AlN, Hf_Al-H_i complex, charge +1, spin 1/2, about Cs symmetry, nucleus: Al with 4 N at 1.88 to 1.90 Å, 3.91 Å from the atom with the most spin, mean of 2 alike / DD-PBE0 on HSE06 geometries (remark: this charge is never the stable one; the isotropic part lacks core polarization) / isotropic component of the aluminum-27 hyperfine interaction 25.6 MHz / ²⁷Al anisotropic hyperfine constant b (A∥ = a + 2b) 3.18 MHz
Zr adatom on Ta(100) / PBEsol (remark: the same calculation in r2SCAN+rVV10 missed its lab check on barriers; functionals disagree on its spin) / activation energy for adatom hopping along the easiest direction 0.410 eV
V (Im-3m), point defect B_i, energetically preferred site, surrounded by 6 V, B chemical potential set by rhombohedral α-B / RPBE on rescaled r2SCAN geometries (remark: the same calculation in r2SCAN missed its lab check on heats of solution; run without spin, though r2SCAN would give the crystal moments) / solution energy E_sol excluding zero-point energy 0.15 eV
hexagonal La2O3 (P-3m1), F_O-Si_La complex, charge +1, spin 1/2, on the O site with 6 La at a mean 2.73 Å, about C1 symmetry, nucleus: La with 7 O at 2.40 to 2.86 Å, 3.8 Å from the atom with the most spin / HSE06 (remark: hardly checked against measurements for such a metal; this charge is never the stable one; the cell is far too small for this state; the orbital term is left out, and may be large; the isotropic part lacks core polarization) / isotropic part of the ¹³⁹La hyperfine tensor 34.3 MHz / ¹³⁹La dipolar hyperfine term A_dip (A∥ = A_iso + 2A_dip) 10.6 MHz
amorphous phase of In-Ga-Zn-O with 1:3:6 cation stoichiometry, Zn atom (bonded to 4 O at 1.94 to 2.03 Å), melt-quench model no. 8, without defects / HSE06 on r2SCAN geometries (remark: such values missed their lab check; a learned potential made the glass) / ⁶⁷Zn quadrupole coupling C_Q (eQV_zz/h) 20.2 MHz
reaction Rh(acac)(cod)* → Rh(cod)* + acac* on Rh(111) precovered with 11.4 Al per nm², 1.57 nm² cell, acac: acetylacetonate, cod: 1,5-cyclooctadiene / optB88-vdW//rev-vdW-DF2 (remark: the same calculation in rev-vdW-DF2 missed its lab check on clean surfaces' barriers; a bond is so stretched that an adsorbate may be little more than its pieces; the layer has a lower arrangement that the search missed; the search may have missed a lower arrangement of the layer) / activation energy from the adsorbed reactant 0.06 eV
GaAs, Zn_Ga-Vac_As complex, charge +2, atom: Zn with 3 As at 2.38 Å, part of the defect / r2SCAN / ground-state q_Bader(Zn) 0.52 e
amorphous Ga-Zn oxide (Ga:Zn = 2:1), Zn atom (with a share of the trapped electrons; neighbours O at 1.95, 1.98 and 2.03 Å; nearest metal Zn at 2.45 Å; 2.58 Å from the defect) at interstitial H (charge -1; as a hydroxyl; nearest metals Zn at 2.3 Å, Ga at 2.4 Å, Ga at 2.5 Å, Zn at 2.6 Å and Ga at 3.3 Å) / LAK ΔSCF on r2SCAN geometries (remark: not checked against measurements; a learned potential made the glass; it may ionize in a larger cell; metals trap two of the electrons; without the cell's charged background, about 0.2 eV higher per unit of positive charge) / Zn 2p core-level shift (CLS) from the mean Zn binding energy in the pristine film -0.99 eV
S at the (11-24)[1-100] symmetric tilt grain boundary in hcp Ru, interstitial, 3.1 solute atoms per nm² / r2SCAN / min. S-Ru interatomic distance, d_min 2.25 Å / Bader charge on the sulfur solute -0.61 e / GB expansion along the plane normal, referenced to the clean GB 0.25 Å
coherent Ir(111)/Ru(0001) interface doped with Al, A = 0.77 nm² per solute, coincidence lattice of 1:1 surface meshes, azimuthal rotation 0°, Ru strained by 0.5% and 0.5% / r2SCAN (remark: not checked against measurements; an idealized interface, with no sites tried inside the Ru; the conductor would break within itself first) / segregation energy E_seg^surf for the Ru free surface exposed by fracture, measured from a substitutional bulk Ir site (< 0 if bound) 0.92 eV
the aqueous cleavage of the Si-O bond of Si(OSiH3)2F-OSiH3 (a cluster model of SiO2) by acid hydrolysis with H3O⁺, 3 further explicit waters, etchant at 1 mol/L, associative path / ωB97M-V/C-PCM//B3LYP-D4 (remark: this method missed its lab check; probably too high, as the hydronium must stay beside the bond) / decadic logarithm of the Eyring–Polanyi rate per bond in s⁻¹ at 25 °C with etchant at 1 mol dm⁻³ -5.9
O3 adsorbed on bare Ni(100), coverage 1.04 per nm², intact / r2SCAN+rVV10 (remark: this method missed its lab check; at best metastable, as a reacted form is lower in r2SCAN+rVV10) / ΔE_ads (negative means binding) -4.68 eV
amorphous In-Ga oxide (In:Ga = 1:2), O atom (bonded to 1 In and 2 Ga at 1.87 to 2.14 Å), defect-free, quenched sample 7 / HSE06 on r2SCAN geometries (remark: such values missed their lab check; a learned potential made the glass) / electric quadrupole coupling constant C_Q of the O-17 nucleus 5.84 MHz
amorphous phase of In-Ga-Zn-O with 10:1:1 cation stoichiometry, O atom (neighbours Zn at 2.02 Å (which has 4 O), In at 2.05 Å (5 O), In at 2.12 Å (6 O)), quenched structure 6, no defects, broadening of 1 eV, energy axis shifted so the ZnO peak matches experiment / r2SCAN with a full core hole (remark: not checked against measurements; a learned potential made the glass) / O K-edge XAS peak cross-section (1st of 3 peaks) 0.89 Mb / cross section at the 2nd of 3 maxima in the O K-edge NEXAFS 0.98 Mb / O K-edge NEXAFS cross section at the 3rd of 3 maxima 0.45 Mb
bare WC(0001), ending in W, ordered monolayer of the phosphonic acid C12H27O3P (R-PO(OH)2 → RPO3H* + ½ H2, R = dodecyl) / optB88-vdW on rev-vdW-DF2 geometries (remark: not checked against measurements; a small difference, which magnifies errors) / ΔE per added molecule (3.42 → 3.90 molecules/nm², ΔE < 0 favorable) -5.1 eV / ΔE per added molecule (3.90 → 4.55 molecules/nm², ΔE < 0 favorable) -5.8 eV
initially bare amorphous InGaZnO4, after replacing 7.7 O per nm² by S, 1.16 nm² cell / r2SCAN+rVV10 (remark: a rebuilt layer, which a real surface needn't reach; from a provisional projection; one patch of a glass that a learned potential made; the slab may be too thin) / mean ICOHP in the starting surface of the zinc–oxygen back bonds that remain intact, surface Zn subsequently bonded to 2 added S -2.01 eV / mean ICOHP per intact Zn–O back bond in the modified surface, surface Zn carrying 2 added S -1.90 eV
amorphous SiO2 layer between (110)-oriented tungsten electrodes with an additional 1.8 oxygen atoms per square nanometre, W atom (bonded to 1 O at 2.05 Å and 10 W at 2.70 to 3.21 Å; bonded to the added O; 4.4 Å into the electrode from the electrode's other outer plane) at interstitial O (3.6 Å into the electrode from the electrode's outer plane) in a stack / LAK ΔSCF on r2SCAN geometries (remark: atoms' shifts narrowly missed their lab check; one small model of the interface; the stack has a lower, rebuilt form) / W 4f core-level shift (CLS) referenced to the same atom in the defect-free cell 0.27 eV
gas-phase formation of SiHI3 and CH4 from SiHI2CH3 and HI by protonolysis / CCSD(T)//ωB97X-D3(BJ) / reaction enthalpy ΔHr (298 K) -64.5 kJ mol⁻¹
amorphous indium gallium oxide with an atomic In:Ga ratio of 2:1, O atom (bonded to 1 In and 2 Ga; 3.90 Å from the defect) at an O vacancy (charge +2; the missing O was bonded to 3 In and 1 Ga; nearest metals In at 2.3 Å, Ga at 2.4 Å, In at 2.5 Å, In at 3.2 Å and Ga at 3.5 Å) / LAK on r2SCAN geometries (remark: such values missed their lab check; a learned potential made the glass) / electric quadrupole coupling constant C_Q of the O-17 nucleus 5.67 MHz
monoclinic HfO2, point defect Br_O, Wyckoff 4e, neighbour shell 3 × Hf + 1 × O, d_avg = 2.19 Å / r2SCAN with HSE06 band edges (remark: an unsure finite-size correction; such peaks were too low in GaN; this method missed its lab check on levels) / photoluminescence peak energy for radiative recombination of a conduction-band electron with the defect in charge state +3 2.13 eV
the product complex of the gas-phase ligand exchange RuCl4 + Al(C2H5)3 → Ru(C2H5)Cl3 + Al(C2H5)2Cl, singlet / ωB97X-D3(BJ) / net charge of the first reactant fragment from Hirshfeld population analysis -0.19 e
BiSbTe3 (P2/m), point defect Er_Bi, alloy with ordered site occupancies / r2SCAN+rVV10 with HSE06 band edges (remark: this method missed its lab check) / only thermodynamically stable charge state 0.00 e
amorphous indium gallium oxide with an atomic In:Ga ratio of 3:1, O atom (bonded to 4 In; 3.31 Å from the defect) at an O vacancy (charge +2; the missing O was bonded to 2 In and 1 Ga; nearest metals Ga at 2.0 Å, In at 2.5 Å, In at 3.0 Å, In at 3.2 Å and Ga at 3.4 Å) / r2SCAN (remark: not checked against measurements; a learned potential made the glass; includes a lasting rearrangement of the glass; without the cell's charged background, about 0.2 eV higher per unit of positive charge; with the core hole its sign may differ) / initial-state O 1s core-level binding energy shift relative to the O average in the defect-free film 0.14 eV / O 1s binding energy shift in the initial-state approximation, relative to the same atom without the defect -0.11 eV
Mn adatom on Hf(0001) / transition-state theory on PBEsol (remark: the same calculation in r2SCAN+rVV10 missed its lab check on barriers; the adatom is metastable, as it's lower once it enters or rearranges the surface; only a scale, as the barrier is under 3 kT) / Γ_hop per path in the easiest direction at 25 °C 2.4e+11 s⁻¹ / Γ_hop per path in the easiest direction at 100 °C 3.6e+11 s⁻¹ / Γ_hop per path in the easiest direction at 250 °C 5.6e+11 s⁻¹ / Γ_hop per path in the easiest direction at 400 °C 7.2e+11 s⁻¹
reaction Ir(EtCp)(cod)* → Ir(EtCp)* + cod* on Ir(211) precovered with 7.7 O per nm², 1.82 nm² cell, cod: 1,5-cyclooctadiene / harmonic transition-state theory on optB88-vdW//rev-vdW-DF2 (remark: the same calculation in rev-vdW-DF2 missed its lab check on clean surfaces' barriers; any barrier to entering the layer is left out; may be too fast, as any rise to the separated fragments isn't counted) / log10 of the probability of reaction per impinging gas molecule at 300 °C, provided the layer does not block it 0.0
amorphous phase of In-Ga-Zn-O with 3:2:1 cation stoichiometry, In atom (bonded to 6 O; 3.84 Å from the defect) at an O vacancy (charge +2; the missing O was bonded to 1 In and 2 Ga; nearest metals In at 2.2 Å, Ga at 2.4 Å, Ga at 3.2 Å, In at 3.7 Å and Ga at 3.8 Å) / LAK on r2SCAN geometries (remark: such values missed their lab check, which had only other elements; a learned potential made the glass) / quadrupole coupling constant C_Q of ¹¹⁵In -136 MHz
antipolar orthorhombic (Pbca) Hf0.5Zr0.5O2 with Be on 3.12% of the cation sites and compensating vacancies on 1.56% of the O sites, clamped to the polar phase's (001) plane at -2% biaxial strain, in its own lowest orientation, one quasi-random Zr16Hf15BeO63 cell / r2SCAN+rVV10 / mean qB(Be) 1.76 e / mean qB(Hf) 2.73 e / mean qB(Zr) 2.69 e / mean qB(O) -1.36 e
the gas-phase reaction Ir(C5Me5)(CO)2 → Ir(CO)2 + C5Me5 / a collision-limit estimate on ωB97M-V//PBE0-D3(BJ) (remark: not checked against measurements; spin-orbit coupling is treated only roughly) / log₁₀ of the upper-bound high-pressure-limit rate coefficient in s⁻¹ at 200 °C -22.6 / log₁₀ of the upper-bound high-pressure-limit rate coefficient in s⁻¹ at 300 °C -15.3 / log₁₀ of the upper-bound high-pressure-limit rate coefficient in s⁻¹ at 400 °C -10.2
beta-Ga2O3, point defect Co_Ga, 6-fold O-coordinated Ga site, mean distance 2.00 Å, total magnetic moment 1 μB for q = +1 and 0 μB for q = 0 / DD-r2SCAN (remark: the spin is unsure; a lower electronic state was found) / (+/0) charge transition level above the VBM 1.40 eV / (+/0) charge transition level below the CBM 4.14 eV
OH⁻ attack on the Si-O bond of the SiF3-OAl(OH)3⁻ cluster, a model of Al silicate, in water, 1 M etchant, 3 more waters treated explicitly, associative channel / ωB97M-V/SMD//B3LYP-D4 (remark: this method missed its lab check; continuum solvation is poor at so high a charge; the metal has fewer neighbors than in many solids, so may react far more easily than its film; the metal may hold too few waters; forms with a further bridge, which can be much lower, were left out) / electronic part (gas phase) of the Gibbs activation barrier at 25 °C 110.0 kJ mol⁻¹ / ΔΔG‡_solv (continuum model, 25 °C) -47.8 kJ mol⁻¹ / zero-point component ΔE_ZPE of the Gibbs activation energy at 25 °C 0.0 kJ mol⁻¹ / ΔH‡_thermal (25 °C, excl. ZPE) -3.2 kJ mol⁻¹ / entropy term (-TΔS) of the free energy barrier at 25 °C 7.5 kJ mol⁻¹
cubic Sc2O3 (Ia-3), interstitial Sn, in the lowest form on its migration path / PBEsol (remark: a rival form or path lies close; not checked against measurements) / lowest eigenvalue of the elastic dipole tensor in charge state +4, with the Fermi level at the VBM (positive for lattice expansion) 16.4 eV / elastic dipole P_mid (intermediate eigenvalue, positive for outward expansion of the crystal), charge +4, EF = VBM 17.8 eV / highest principal component of the elastic dipole tensor, P_max (charge state +4, Fermi level at the valence band maximum, positive for expansion of the host) 21.5 eV
a 5-atom Zn cluster on Cu(111), lowest form found, unreacted with the surface / PBEsol (remark: the same calculation in r2SCAN+rVV10 missed its lab check; a larger cell may hold a lower, longer shape) / cluster binding energy per atom vs. separated adatoms on the surface (positive = bound) 0.12 eV / ΔE for detaching one adatom to infinite separation on the surface 0.33 eV / formation energy per metal atom (reference: bulk metal) 0.04 eV / Eb/n relative to isolated gas-phase atoms (positive = bound) 1.54 eV / reaction energy for dissociation into adsorbed fragments of 3 and 2 atoms 0.34 eV